{"compound": "CdCsLiS2", "space_group": "I-4m2", "method": "MACE-MPA-0+D3(BJ) (machine-learned potential)", "shear modulus (VRH average) [GPa]": 15.02, "E_VRH [GPa]": 37.17, "elastic tensor component C11 [GPa]": 52.58, "elastic tensor component C12 [GPa]": 11.31, "elastic tensor component C13 [GPa]": 13.28, "elastic tensor component C33 [GPa]": 34.36}
{"compound": "GeLu2Rh3", "space_group": "R-3m", "method": "MACE-MPA-0 (machine-learned potential)", "shear modulus (VRH average) [GPa]": 55.94, "E_VRH [GPa]": 148.9, "elastic tensor component C11 [GPa]": 237.6, "elastic tensor component C12 [GPa]": 95.13, "elastic tensor component C13 [GPa]": 102.4, "elastic tensor component C33 [GPa]": 250.5}
{"compound": "MoTa2W2", "space_group": "I4mm", "method": "SevenNet-l3i5 (machine-learned potential)", "shear modulus (VRH average) [GPa]": 62.10, "E_VRH [GPa]": 172.5, "elastic tensor component C11 [GPa]": 333.4, "elastic tensor component C12 [GPa]": 223.6, "elastic tensor component C13 [GPa]": 221.1, "elastic tensor component C33 [GPa]": 335.9}
{"compound": "Si7Sn3", "space_group": "Imm2", "method": "PET-MAD-S 1.6 (machine-learned potential)", "shear modulus (VRH average) [GPa]": 37.91, "E_VRH [GPa]": 96.22, "VRH Poisson's ratio": 0.269, "Vickers hardness (empirical model) [GPa]": 5.725, "polycrystalline longitudinal sound velocity [km s⁻¹]": 5.618, "aggregate shear-wave velocity V_S [km s⁻¹]": 3.158}
{"compound": "Li2SiZn", "space_group": "F-43m", "method": "DFT-PBEsol", "shear modulus (VRH average) [GPa]": 54.88, "E_VRH [GPa]": 126.9, "elastic tensor component C11 [GPa]": 104.6, "elastic tensor component C12 [GPa]": 40.02, "elastic tensor component C44 [GPa]": 78.24}
{"compound": "MgIr2Al3", "space_group": "P4/mmm", "method": "MACE-MPA-0 (machine-learned potential)", "shear modulus (VRH average) [GPa]": 56.43, "E_VRH [GPa]": 146.7, "elastic tensor component C11 [GPa]": 256.5, "elastic tensor component C12 [GPa]": 85.49, "elastic tensor component C13 [GPa]": 84.01, "elastic tensor component C33 [GPa]": 134.4}
{"compound": "CHfNZr", "space_group": "Pmma", "method": "PET-MAD-S 1.6 (machine-learned potential)", "shear modulus (VRH average) [GPa]": 148.1, "E_VRH [GPa]": 365.0, "VRH Poisson's ratio": 0.233, "polycrystalline longitudinal sound velocity [km s⁻¹]": 6.508, "aggregate shear-wave velocity V_S [km s⁻¹]": 3.842, "Θ_D (elastic) [K]": 549.9}
{"compound": "Ba3BiCa3H3Sb2", "space_group": "R32", "method": "SevenNet-0 (machine-learned potential)", "shear modulus (VRH average) [GPa]": 5.50, "E_VRH [GPa]": 15.43, "maximum phonon frequency at Γ (simulation cell) [cm⁻¹]": 779.0, "mixing energy relative to BaCaBiH and BaCaSbH in the P-6m2 structure [meV/atom]": -1.699, "VRH Poisson's ratio": 0.401, "polycrystalline longitudinal sound velocity [km s⁻¹]": 2.705}
{"compound": "Al3GaP3Sb", "space_group": "R3m", "method": "PET-OMat-S (machine-learned potential)", "shear modulus (VRH average) [GPa]": 38.68, "E_VRH [GPa]": 97.69, "elastic tensor component C11 [GPa]": 126.8, "elastic tensor component C12 [GPa]": 42.76, "elastic tensor component C13 [GPa]": 36.35, "elastic tensor component C33 [GPa]": 133.4}
{"compound": "Cu2Pd5Pt", "space_group": "I4/mmm", "method": "EAM (force field)", "shear modulus (VRH average) [GPa]": 57.61, "E_VRH [GPa]": 156.0, "maximum phonon frequency at Γ (simulation cell) [cm⁻¹]": 239.7, "mixing energy relative to Pd3Cu and Pt3Cu in the Pm-3m structure [meV/atom]": 26.87, "VRH Poisson's ratio": 0.354, "polycrystalline longitudinal sound velocity [km s⁻¹]": 4.477}
{"compound": "Ta7WN8", "space_group": "P-3m1", "method": "MACE-MPA-0 (machine-learned potential)", "shear modulus (VRH average) [GPa]": 165.6, "E_VRH [GPa]": 438.1, "maximum phonon frequency at Γ (simulation cell) [cm⁻¹]": 516.0, "VRH Poisson's ratio": 0.323, "polycrystalline longitudinal sound velocity [km s⁻¹]": 6.478, "aggregate shear-wave velocity V_S [km s⁻¹]": 3.315}
{"compound": "AgAl3Pd3", "space_group": "Imm2", "method": "PET-OMAD-S (machine-learned potential)", "shear modulus (VRH average) [GPa]": 35.92, "E_VRH [GPa]": 98.70, "maximum phonon frequency at Γ (simulation cell) [cm⁻¹]": 332.9, "mixing energy relative to Ag4Al3 and Pd4Al3 in the Immm structure [meV/atom]": -43.33, "VRH Poisson's ratio": 0.374, "polycrystalline longitudinal sound velocity [km s⁻¹]": 4.689}
{"compound": "NiRuZnZr", "space_group": "F-43m", "method": "MACE-MPA-0 (machine-learned potential)", "shear modulus (VRH average) [GPa]": 44.98, "E_VRH [GPa]": 123.5, "elastic tensor component C11 [GPa]": 187.8, "elastic tensor component C12 [GPa]": 148.4, "elastic tensor component C44 [GPa]": 77.39, "VRH Poisson's ratio": 0.373}
{"compound": "Sr2SeF2", "space_group": "I4/mmm", "method": "DFT (LDA)", "shear modulus (VRH average) [GPa]": 29.40, "E_VRH [GPa]": 76.08, "elastic tensor component C11 [GPa]": 127.6, "elastic tensor component C12 [GPa]": 23.37, "elastic tensor component C13 [GPa]": 35.59}
{"compound": "HgSe3TeZn3", "space_group": "Pmm2", "method": "Stillinger-Weber (force field)", "shear modulus (VRH average) [GPa]": 26.88, "E_VRH [GPa]": 71.05, "VRH Poisson's ratio": 0.321, "polycrystalline longitudinal sound velocity [km s⁻¹]": 4.060, "aggregate shear-wave velocity V_S [km s⁻¹]": 2.083, "Θ_D (elastic) [K]": 236.0}
{"compound": "rock-salt AsSn", "space_group": "Fm-3m", "system": "at p = 4 GPa", "method": "PET-OMAD-S (machine-learned potential)", "shear modulus (VRH average) [GPa]": 32.34, "E_VRH [GPa]": 86.32, "elastic tensor component C11 [GPa]": 172.6, "elastic tensor component C12 [GPa]": 44.24, "elastic tensor component C44 [GPa]": 19.65, "VRH Poisson's ratio": 0.335}
{"compound": "Ag2BiAsO6", "space_group": "C2", "method": "DFT-PBEsol", "shear modulus (VRH average) [GPa]": 22.48, "E_VRH [GPa]": 62.52, "maximum phonon frequency at Γ (simulation cell) [cm⁻¹]": 607.1, "VRH Poisson's ratio": 0.391, "polycrystalline longitudinal sound velocity [km s⁻¹]": 4.146, "aggregate shear-wave velocity V_S [km s⁻¹]": 1.757}
{"compound": "HgMgS5Zn3", "space_group": "R3m", "method": "PET-OMat-S+D3(BJ) (machine-learned potential)", "shear modulus (VRH average) [GPa]": 24.81, "E_VRH [GPa]": 66.30, "elastic tensor component C11 [GPa]": 99.15, "elastic tensor component C12 [GPa]": 51.72, "elastic tensor component C13 [GPa]": 45.79, "elastic tensor component C33 [GPa]": 123.2}
{"compound": "CdSSeSr", "space_group": "R3m", "method": "PET-OMat-S+D3(BJ) (machine-learned potential)", "shear modulus (VRH average) [GPa]": 22.37, "E_VRH [GPa]": 59.49, "elastic tensor component C11 [GPa]": 88.62, "elastic tensor component C12 [GPa]": 49.22, "elastic tensor component C13 [GPa]": 41.32, "elastic tensor component C33 [GPa]": 83.91}
{"compound": "V6PtNi", "space_group": "Pm-3", "method": "PET-OMat-S (machine-learned potential)", "shear modulus (VRH average) [GPa]": 88.93, "E_VRH [GPa]": 232.3, "elastic tensor component C11 [GPa]": 374.5, "elastic tensor component C12 [GPa]": 111.8, "elastic tensor component C44 [GPa]": 68.19, "VRH Poisson's ratio": 0.306}
{"compound": "HgMgP4Si2", "space_group": "I-4", "method": "PET-MAD-S 1.6+D3(BJ) (machine-learned potential)", "shear modulus (VRH average) [GPa]": 39.47, "E_VRH [GPa]": 101.6, "elastic tensor component C11 [GPa]": 119.5, "elastic tensor component C12 [GPa]": 63.11, "elastic tensor component C13 [GPa]": 62.67, "elastic tensor component C33 [GPa]": 103.4}
{"compound": "In2Ga2AsP2Sb", "space_group": "P2", "method": "PET-OMat-S (machine-learned potential)", "shear modulus (VRH average) [GPa]": 30.73, "E_VRH [GPa]": 77.53, "maximum phonon frequency at Γ (simulation cell) [cm⁻¹]": 292.8, "mixing energy relative to In2Ga2P3Sb and In2Ga2As3Sb in the Cmm2 structure [meV/atom]": 2.668, "VRH Poisson's ratio": 0.261, "Vickers hardness (empirical model) [GPa]": 4.641}
{"compound": "Al6InP4Sb3", "space_group": "Cm", "method": "PET-OMat-S+D3(BJ) (machine-learned potential)", "shear modulus (VRH average) [GPa]": 33.95, "E_VRH [GPa]": 87.01, "maximum phonon frequency at Γ (simulation cell) [cm⁻¹]": 434.5, "VRH Poisson's ratio": 0.282, "Vickers hardness (empirical model) [GPa]": 5.126, "polycrystalline longitudinal sound velocity [km s⁻¹]": 5.454}
{"compound": "Ag3NbSe3Te", "space_group": "R3m", "method": "PET-OMAD-S (machine-learned potential)", "shear modulus (VRH average) [GPa]": 11.94, "E_VRH [GPa]": 30.82, "elastic tensor component C11 [GPa]": 42.78, "elastic tensor component C12 [GPa]": 16.73, "elastic tensor component C13 [GPa]": 18.20, "elastic tensor component C33 [GPa]": 31.26}